Compound & System & Method & Intramolecular O–C bond length of the adsorbed species [Å] \\
\hline
CO$_{2}$ on CO/Ir(111) at a precoverage of 7.8 CO/nm² & surface cell area 1.03 nm² & rev-vdW-DF2 & 1.17 \\